Simulation summary

Compound & Space group & Theory & Result \\
\hline
BaWTeO5F2 & P21/c, monoclinic & r²SCAN shifted to the HSE06 gap & principal refractive index at 589 nm (6° from a) 1.91; index of refraction for b-polarized light (589 nm) 2.01; RI at 589 nm (close to the ab-plane normal) 2.05 \\
YCrSe3 & Pnma, orthorhombic & r²SCAN shifted to the HSE06 gap & refractive index at 589 nm for light polarized along a 3.65; index of refraction for b-polarized light (589 nm) 3.61; refractive index for 589 nm light polarised parallel to the c-axis 3.76 \\
NaPdF4 & P21/c & r²SCAN shifted to the HSE06 gap & refractive index at 589 nm normal to the bc plane 1.73; index of refraction for b-polarized light (589 nm) 1.95; refractive index for 589 nm light polarised parallel to the c-axis 2.06 \\
C12H8CdN8 & C2/c, monoclinic & r²SCAN+rVV10 shifted to the HSE06 gap & refractive index for 589 nm light polarised parallel to the c-axis 1.61; index of refraction for b-polarized light (589 nm) 2.00; refractive index at 589 nm normal to the bc plane 2.43 \\
CaFeSbO5 & C2/c & r²SCAN+U shifted to the HSE06 gap & refractive index at 589 nm at 27° to the c axis 1.90; principal refractive index at 589 nm (51° from a) 1.94; index of refraction for b-polarized light (589 nm) 1.99 \\
GdNpCl6 & C2, monoclinic & r²SCAN+rVV10 shifted to the HSE06 gap & RI at 589 nm (close to the ab-plane normal) 1.71; principal refractive index at 589 nm (31° from a) 1.75; principal refractive index at 589 nm (31° from b) 1.79 \\
Sr6Bi3P & P21/c & r²SCAN+rVV10 shifted to the HSE06 gap & refractive index at 589 nm for light polarized along a 3.52; index of refraction for b-polarized light (589 nm) 3.79; index of refraction at 589 nm for light polarized perpendicular to the ab-plane 3.83 \\
TlAsBr4 & C2/c, monoclinic & r²SCAN+rVV10 shifted to the HSE06 gap & index of refraction for b-polarized light (589 nm) 2.36; principal refractive index at 589 nm (13° from a) 2.42; refractive index at 589 nm at 45° to the c axis 2.89 \\
ErBiGeO5 & Pbca & r²SCAN shifted to the HSE06 gap & refractive index at 589 nm for light polarized along a 2.06; index of refraction for b-polarized light (589 nm) 2.05; refractive index for 589 nm light polarised parallel to the c-axis 2.05 \\
SmErNCl3 & C2/m & r²SCAN+rVV10 shifted to the HSE06 gap & principal refractive index at 589 nm (23° from a) 2.00; refractive index at 589 nm at 51° to the c axis 2.07; index of refraction for b-polarized light (589 nm) 2.07 \\
Bi2MgFeO6 & R3, rhombohedral & r²SCAN+U shifted to the HSE06 gap & no(589 nm) 2.63; refractive index for 589 nm light polarised parallel to the c-axis 2.30 \\
Cs2HfMo3O12 & C2/c, monoclinic & r²SCAN shifted to the HSE06 gap & refractive index for 589 nm light polarised parallel to the c-axis 1.84; index of refraction for b-polarized light (589 nm) 1.88; refractive index at 589 nm normal to the bc plane 1.90 \\